First-principles data

We ran B3LYP-D4/C-PCM on hydrolysis of Si(OSiH3)3–OSiH3 (a cluster mimicking SiO2) at the Si–O bond promoted by H3PO4(aq) (microsolvated by 3 additional H2O, c(etchant) = 1 mol/L, direct path without an adduct) (remark: this method missed its lab check) and found that its ΔG at 25 °C from the lower to the upper of the two points defining the ωB97M-V barrier is 91.6 kJ mol⁻¹. When the aqueous Ga(OH)2(H2O)-AsH2 + OH⁻ reaction (Ga–As cleavage, GaAs cluster model) (1 M etchant, +6 explicit H2O, hydrolytic cleavage) is calculated with B3LYP-D4/C-PCM (remark: this method missed its lab check; rough, as its top isn't a saddle; the metal has fewer neighbors than in many solids, so may react far more easily than its film; the metal may hold too few waters; ωB97M-V's barriers on metals are below measured ones), the ΔG at 25 °C from the lower to the upper of the two points defining the ωB97M-V barrier is 88.1 kJ mol⁻¹. We ran B3LYP-D4/C-PCM on the aqueous SiH2(OH)-Ge(GeH3)3 + OH⁻ reaction (Si–Ge cleavage, SiGe cluster model) (3 additional explicit H₂O, etchant at 1 mol L⁻¹, associative reaction path) (remark: this method missed its lab check; ωB97M-V's barriers for Ge and SiGe are far above those from measured etch rates) and found that its ΔG at 25 °C from the lower to the upper of the two points defining the ωB97M-V barrier is 63.7 kJ mol⁻¹. When the aqueous cleavage of the Si-N bond of Si(OH)2-NH in the ring Si(OH)2NH(SiH2NH) (a cluster model of silicon nitride) by water (3 further explicit waters, in pure water, associative path) is calculated with B3LYP-D4/C-PCM (remark: this method missed its lab check; ωB97M-V's Si-N barriers are far below those from measured etch rates), the ΔG at 25 °C from the lower to the upper of the two points defining the ωB97M-V barrier is 38.6 kJ mol⁻¹. We ran B3LYP-D4/C-PCM on the aqueous cleavage of the In-O bond of [In(OH)3-OSi(OH)3]⁻ (a cluster model of a silicate of In) by F⁻ (explicit solvation by 3 further H2O, 1 mol dm⁻³ etchant, mechanism in which the metal first coordinates the new ligand) (remark: this method missed its lab check; continuum solvation is poor at so high a charge; the metal has fewer neighbors than in many solids, so may react far more easily than its film; the metal may hold too few waters; ωB97M-V's barriers on metals are below measured ones; forms with a further bridge, which can be much lower, were left out) and found that its ΔG at 25 °C from the lower to the upper of the two points defining the ωB97M-V barrier is 33.7 kJ mol⁻¹. When Si-O bond breaking by HF in the water-solvated Si(CH3)3-OSiH3 cluster model of a low-permittivity organosilicate (3 additional explicit H₂O, etchant at 1 mol L⁻¹, associative reaction path) is calculated with B3LYP-D4/C-PCM (remark: this method missed its lab check), the ΔG at 25 °C from the lower to the upper of the two points defining the ωB97M-V barrier is 120.2 kJ mol⁻¹. We ran B3LYP-D4/C-PCM on the aqueous oxidation of the Si-Si bond of SiH-Si across the dimer of a nine-atom cage cut from Si(100) and capped with H (a cluster model of silicon) by H2O2 (3 additional explicit water molecules, 1 M etchant, stepwise oxidation) (remark: this method missed its lab check) and found that its ΔG at 25 °C from the lower to the upper of the two points defining the ωB97M-V barrier is 125.5 kJ mol⁻¹. We ran B3LYP-D4/C-PCM on the aqueous cleavage of the Si-O bond of Si(OH)2-O in the ring Si(OH)2O(Si(OH)2O)3 (a cluster model of SiO2) by OH⁻ (3 additional explicit H₂O, etchant at 1 mol L⁻¹, associative reaction path) (remark: this method missed its lab check) and found that its ΔG at 25 °C from the lower to the upper of the two points defining the ωB97M-V barrier is 67.5 kJ mol⁻¹. We ran B3LYP-D4/C-PCM on the splitting of the silicon model compound Si(OH)3-SiH3 at the Si-Si bond by the HF2⁻ anion in water (no further explicit waters, etchant at 1 mol/L, associative path) (remark: this method missed its lab check; B3LYP-D4 and ωB97M-V disagree, so the saddle may be misplaced; with so few waters the separated reactants lie too high, so the etchant seems too reactive) and found that its ΔG at 25 °C from the lower to the upper of the two points defining the ωB97M-V barrier is 70.9 kJ mol⁻¹. We ran B3LYP-D4/C-PCM on the aqueous-phase reaction of Si(CH3)3-OSi(CH3)3 with water that breaks the Si–O bond (in neat water with 3 additional explicit waters, direct route without adduct formation) (remark: this method missed its lab check) and found that its ΔG at 25 °C from the lower to the upper of the two points defining the ωB97M-V barrier is 174.5 kJ mol⁻¹. When Ge–Si bond scission in Ge(SiH3)(OH)2-SiH3, a molecular model of SiGe, via acidic hydrolysis with H3O⁺ in water (microsolvated by 3 additional H2O, c(etchant) = 1 mol/L, direct path without an adduct) is calculated with B3LYP-D4/C-PCM (remark: this method missed its lab check; probably too high, as the hydronium must stay beside the bond; ωB97M-V's barriers for Ge and SiGe are far above those from measured etch rates), the ΔG at 25 °C from the lower to the upper of the two points defining the ωB97M-V barrier is 199.6 kJ mol⁻¹. We ran B3LYP-D4/C-PCM on the aqueous cleavage of the Zn-O bond of Zn(OH)(H2O)2-OGa(OH)2(H2O) (a cluster model of an oxide of In, Ga, Zn or Sn, such as IGZO or ITO) by HF with H3O⁺ (microsolvated by 3 additional H2O, c(preassociated etchant) = 1 mol/L, entering ligand first adds to the metal center) (remark: this method missed its lab check; the metal has fewer neighbors than in many solids, so may react far more easily than its film; the metal may hold too few waters; ωB97M-V's barriers on metals are below measured ones; forms with a further bridge, which can be much lower, were left out) and found that its ΔG at 25 °C from the lower to the upper of the two points defining the ωB97M-V barrier is 23.7 kJ mol⁻¹. We ran B3LYP-D4/C-PCM on the GeH2(SiH3)-SiH3 + H2O2 reaction in water (Ge–Si bond oxidation, cluster model of SiGe) (3 additional explicit water molecules, 1 M etchant, stepwise oxidation) (remark: this method missed its lab check; ωB97M-V's barriers for Ge and SiGe are far above those from measured etch rates) and found that its ΔG at 25 °C from the lower to the upper of the two points defining the ωB97M-V barrier is 129.9 kJ mol⁻¹. When Si–Si scission by HF(aq) in SiH3-SiH3 (Si cluster model) (3 additional explicit H₂O, etchant at 1 mol L⁻¹, associative reaction path) is calculated with B3LYP-D4/C-PCM (remark: this method missed its lab check), the ΔG at 25 °C from the lower to the upper of the two points defining the ωB97M-V barrier is 126.8 kJ mol⁻¹. We ran B3LYP-D4/C-PCM on the aqueous cleavage of the Hf-O bond of Hf(OH)3-OSi(OH)3 (a cluster model of a silicate of Hf) by HF (3 further explicit waters, etchant at 1 mol/L, a path on which the metal first binds the new group) (remark: this method missed its lab check; the metal has fewer neighbors than in many solids, so may react far more easily than its film; the metal may hold too few waters; ωB97M-V's barriers on metals are below measured ones; forms with a further bridge, which can be much lower, were left out) and found that its ΔG at 25 °C from the lower to the upper of the two points defining the ωB97M-V barrier is 54.7 kJ mol⁻¹. We ran B3LYP-D4/C-PCM on aqueous Si-F bond hydrolysis in the fluorinated SiO2 cluster model Si(OSiH3)3-F with NH3 assistance (3 additional explicit H₂O, etchant at 1 mol L⁻¹, associative reaction path) (remark: this method missed its lab check) and found that its ΔG at 25 °C from the lower to the upper of the two points defining the ωB97M-V barrier is 54.4 kJ mol⁻¹. When aqueous Si-Ge scission with HF as the etching species (Si(OH)3-GeH3 cluster for SiGe) (3 additional explicit H₂O, etchant at 1 mol L⁻¹, associative reaction path) is calculated with B3LYP-D4/C-PCM (remark: this method missed its lab check; ωB97M-V's barriers for Ge and SiGe are far above those from measured etch rates), the ΔG at 25 °C from the lower to the upper of the two points defining the ωB97M-V barrier is 67.7 kJ mol⁻¹. We ran B3LYP-D4/C-PCM on the aqueous cleavage of the Ge-Ge bond of GeH2(GeH3)-GeH3 (a cluster model of germanium) by two HF (microsolvated by 3 additional H2O, c(preassociated etchant) = 1 mol/L, direct path without an adduct) (remark: this method missed its lab check; ωB97M-V's barriers for Ge and SiGe are far above those from measured etch rates) and found that its ΔG at 25 °C from the lower to the upper of the two points defining the ωB97M-V barrier is 171.7 kJ mol⁻¹. When Si–H oxidation in Si(GeH3)(SiH3)(OH)–H (SiGe model cluster) by HO2⁻(aq) (3 additional explicit water molecules, 1 M etchant, stepwise oxidation) is calculated with B3LYP-D4/C-PCM (remark: this method missed its lab check), the ΔG at 25 °C from the lower to the upper of the two points defining the ωB97M-V barrier is 64.0 kJ mol⁻¹. When the breaking of the Mo-O bond in a cluster model of MoO3, MoO2(OH)-OMoO2OH, by aqueous H2O2 along a pathway that preserves the latter's O-O bond (explicit solvation by 3 further H2O, 1 mol dm⁻³ etchant, mechanism in which the metal first coordinates the new ligand) is calculated with B3LYP-D4/C-PCM (remark: this method missed its lab check; the metal has fewer neighbors than in many solids, so may react far more easily than its film; the metal may hold too few waters; ωB97M-V's barriers on metals are below measured ones; forms with a further bridge, which can be much lower, were left out), the ΔG at 25 °C from the lower to the upper of the two points defining the ωB97M-V barrier is 30.0 kJ mol⁻¹. When the aqueous cleavage of the Ge-Ge bond of GeH2(GeH3)-GeH3 (a cluster model of germanium) by HF with H3O⁺ (microsolvated by 3 additional H2O, c(preassociated etchant) = 1 mol/L, direct path without an adduct) is calculated with B3LYP-D4/C-PCM (remark: this method missed its lab check; ωB97M-V's barriers for Ge and SiGe are far above those from measured etch rates), the ΔG at 25 °C from the lower to the upper of the two points defining the ωB97M-V barrier is 182.3 kJ mol⁻¹. When hydrolysis of Si(OSiH3)2(OH)–OSiH3 (a cluster mimicking SiO2) at the Si–O bond promoted by H2SO4(aq) (explicit solvation by 3 extra waters, 1 molar etchant in preassociated form, associative channel) is calculated with B3LYP-D4/C-PCM (remark: this method missed its lab check), the ΔG at 25 °C from the lower to the upper of the two points defining the ωB97M-V barrier is 75.2 kJ mol⁻¹. When the Si-N cleavage reaction in the SiN_x wet etch by aqueous HCl (model cluster Si(OH)3-NHSiH3) (explicit solvation by 3 extra waters, 1 molar etchant in preassociated form, associative channel) is calculated with B3LYP-D4/C-PCM (remark: this method missed its lab check; ωB97M-V's Si-N barriers are far below those from measured etch rates), the ΔG at 25 °C from the lower to the upper of the two points defining the ωB97M-V barrier is 64.2 kJ mol⁻¹. When the breaking of the Zr-O bond in a cluster model of ZrO2, Zr(OH)2F-OZr(OH)3, by aqueous H2O2 along a pathway that preserves the latter's O-O bond (explicit solvation by 3 further H2O, 1 mol dm⁻³ etchant, mechanism in which the metal first coordinates the new ligand) is calculated with B3LYP-D4/C-PCM (remark: this method missed its lab check; a lower path may exist; the metal has fewer neighbors than in many solids, so may react far more easily than its film; the metal may hold too few waters; ωB97M-V's barriers on metals are below measured ones; forms with a further bridge, which can be much lower, were left out), the ΔG at 25 °C from the lower to the upper of the two points defining the ωB97M-V barrier is 90.7 kJ mol⁻¹.